When rhombohedral KO₁₂Sb₃Zn₄ (R3, rhombohedral) is calculated with r2SCAN meta-GGA (remark: signs depend on the cell's orientation), the electrons' part of the Pockels coefficient (r33) is -0.47 pm/V, the electrons' part of the Pockels coefficient (r11) is -0.26 pm/V, the electrons' part of the Pockels coefficient (r13) is 0.26 pm/V, the electrons' part of the Pockels coefficient (r41) is 0.00 pm/V, the electrons' part of the Pockels coefficient (r22) is 0.09 pm/V and the electrons' part of the Pockels coefficient (r51) is 0.25 pm/V.

When chalcopyrite MgSb₂Sn is calculated with r2SCAN and r2SCAN+rVV10 (remark: signs depend on the cell's orientation), the electrons' part of the Pockels coefficient (r63) is -7.61 pm/V and the electrons' part of the Pockels coefficient (r41) is -7.11 pm/V.

We ran r2SCAN meta-GGA on orthorhombic BeSe₂Zn (Pna2₁, orthorhombic) (remark: signs depend on the cell's orientation) and found that its electrons' part of the Pockels coefficient (r33) is 1.55 pm/V, its electrons' part of the Pockels coefficient (r23) is -0.64 pm/V, its electrons' part of the Pockels coefficient (r42) is -0.63 pm/V, its electrons' part of the Pockels coefficient (r51) is -0.53 pm/V and its electrons' part of the Pockels coefficient (r13) is -0.55 pm/V.

We ran r2SCAN meta-GGA on hexagonal AlMgS₇Y₃ (P6₃, hexagonal) (remark: signs depend on the cell's orientation) and found that its electrons' part of the Pockels coefficient (r33) is 1.12 pm/V, its electrons' part of the Pockels coefficient (r13) is -0.05 pm/V, its electrons' part of the Pockels coefficient (r51) is -0.05 pm/V and its electrons' part of the Pockels coefficient (r41) is 0.00 pm/V.